First-principles data

formula  symmetry  case  functional  calculated E_g^dir [eV]
YInGa4N6  Cm  +1.2% biaxial strain in the (010) plane  HSE06@PBE  2.405
ordered CdS₀.₅Se₀.₅  I2₁2₁2₁, orthorhombic  +1% biaxial strain in the (001) plane  HSE06@PBE  1.515